{"compound": "Ge(111), with one Cl on each top Ge atom, after adsorbing 6.4 Cl per nm²", "system": "removal of one surface atom as GeCl4(g), 1.25 nm² cell", "method": "rev-vdW-DF2//r2SCAN+rVV10", "remark": "not checked against measurements; a rebuilt layer, which a real surface needn't reach; an upper bound", "removal energy (at the easiest site found, with any ligands taken from the surface) [eV]": 0.83}